Computed values

Crystal & Space group & System & Functional & Remark & Mean electron mass [electron masses] & experiment \\
\hline
Ge3N4 & I-43d & - & GGA-PBE & - & 0.19 & - \\
F1 K3 Te1 & Pm$\bar{3}$m & ε$_{biax}$ = -2.4% in the (001) plane & TASK & - & 0.45 & - \\
KLiO8I2 & R-3m & at 5 GPa & GGA-PBE & - & 0.41 & - \\
Br1 Cs1 O3 & R3m & - & GGA-PBEsol & - & 0.90 & - \\
As3 K5 Sn1 & P2$_{1}$/c & +1% (001) biaxial strain, out-of-plane dimension fixed & mBJ & - & 0.38 & - \\
ordered Ga$_{1.5}$Al$_{0.5}$Se$_{3}$ & Cm & - & GGA-PBE & - & 0.18 & - \\
SnS2 & - & sheet, +2% biaxial strain in its plane & PBE+D3 & - & 0.37 & - \\
Hf3 O8 Si1 & Immm & ε$_{biax}$ = -0.75% in the (100) plane & LAK & - & 0.92 & - \\
Hg1 S2 Sn1 & R3m & fixed PbHgS$_{2}$ cell & rev-vdW-DF2 & doubtful & 0.25 & - \\
Al2 As5 Ga4 Sb1 & Pm & - & GGA-PBEsol & doubtful: the gap is so narrow that the bands may be inverted & 0.03 & - \\
ordered Ge$_{0.5}$Si$_{0.5}$O$_{2}$ & P2$_{1}$/c & uniaxial strain ε = -1.5% along [001] & GGA-PBEsol & - & 0.36 & - \\
O6 Pb2 Ti1 Zr1 & Amm2 & - & GGA-PBEsol & doubtful & 0.31 & - \\
ordered Si$_{0.5}$Sn$_{0.5}$ & R3m & - & AM05 & - & 0.12 & - \\
WMoSe4 & P-6m2 & - & rev-vdW-DF2 & - & 0.53 & - \\
AlB3N2P2 & Amm2 & - & GFN1-xTB (tight binding) & doubtful: it relaxed to a cell whose proportions differ from the given one's by over 8% & 0.35 & - \\
ordered Sn$_{0.1}$Si$_{0.4}$Ge$_{0.5}$ & Cm & - & GFN1-xTB (tight binding) & doubtful: the gap is so narrow that the bands may be inverted & 0.35 & - \\
ordered SnS$_{1.25}$Se$_{0.75}$ & Cm & ε$_{biax}$ = -1.5% in the (001) plane & GGA-PBE & - & 0.38 & - \\
Lu4 O12 Ti3 & R$\bar{3}$ & - & rev-vdW-DF2 & - & 1.37 & - \\
HfSn3O8 & Cmmm & - & GGA-PBEsol & - & 0.27 & - \\
O4 Si1 Ti1 & I$\bar{4}$ & - & PW91 & doubtful & 3.86 & - \\
O8 Sb1 Ta1 Y2 & Cm & - & r²SCAN & doubtful & 1.50 & - \\
Ge1 O3 Zr1 & I4/m & - & DFT-LDA & - & 0.45 & - \\
SrPbGeO4 & P212121 & - & GGA-PBE & doubtful: the k-points may have missed a band edge, or a crossing of bands & 0.88 & - \\
CuSe2NbO7 & Cmcm & - & DFT-LDA & doubtful & 1.12 & - \\
ordered AlSe$_{0.75}$S$_{0.25}$ & P3m1 & - & PBEsol+D3(BJ) & - & 0.78 & - \\
O3 Sr1 Ti1 & Amm2 & fixed BaTiO$_{3}$ cell & WC & - & 0.90 & O3 Sr1 Ti1 (Pm-3m): electron mass 1.3 m_e (density-of-states, degenerate n-type, Schottky barrier tunnelling) \\
Hg2 Pb1 S5 Zn2 & Imm2 & - & GGA-PBE & - & 0.49 & - \\
ordered Mg$_{0.2}$Zn$_{0.8}$O & I$\bar{4}$m2 & at 2.5 GPa & r²SCAN & - & 0.24 & - \\
Sr2HfSnO6 & I4/m & - & GGA-PBE & - & 0.38 & - \\
B3NPAs & P3m1 & - & r²SCAN & - & 0.30 & - \\
Ga1 N6 Sc5 & Amm2 & ε$_{biax}$ = -1% in the (001) plane & r²SCAN & - & 0.52 & - \\
La1 Lu2 O6 Y1 & Pm & uniaxial strain ε = -1% along [100] & GGA-PBE & - & 0.58 & - \\